Calculated properties

- bulk solid phase of CoO in Fm-3m, etch reaction CoO(s) + 2 HCl(g) + CO(g) → CoCl2(CO)(g) + H2O(g): RPBE//r2SCAN+rVV10 (remark: only r2SCAN+rVV10 has a lab check's verdict; another spin state is close in energy) overall reaction energy per atom removed -1.30 eV
- LaF3(0001), ligand transfer F* + BBr3 → Br* + BFBr2, which hands Br to a top La atom (originally bonded to 9 F), 1.33 nm² cell: RPBE//r2SCAN+rVV10 (remark: r2SCAN+rVV10 missed its lab check on barriers; a lower path may exist; a more strongly bound state lies off this path) overall barrier (largest rise from any state to a later one, desorption included) 0.32 eV
- a shorted capacitor of tetragonal (P4mm) PbTiO3 (001) between Cr(001) electrodes, 16 cation planes thick, ending in TiO2 below and PbO above, bcc Cr strained to fit the film, abrupt single-domain model, at the bottom electrode: LDA on r2SCAN+rVV10 geometries (remark: the same calculation in r2SCAN+rVV10 missed its lab check; carriers spilled into the film in r2SCAN+rVV10, so barriers and fields reflect a pinned band edge, not the interface; sensitive to the k-mesh; includes any change in the interface's bonding) change in the electron barrier on polarization switching (pointing away from the electrode minus toward it) 0.43 eV
- Si replacing Co at the coincidence heterointerface of CoSi(001) in the B20 structure and the Ti-terminated (111) face of TiN, substituting for Co 1.0 Å from the interface plane, one antisite atom per 1.15 nm², matched at 6:15 surface cells, rotated by 0°, TiN strained by 1.5% and -2.4%: r2SCAN (remark: not checked against measurements; an idealized interface, with no sites tried inside the TiN; r2SCAN probably overstates its magnetism; the host has moments that may be an artifact; the interface was relaxed in a higher electronic state) segregation energy from a substitutional site in bulk CoSi (negative if bound) -1.69 eV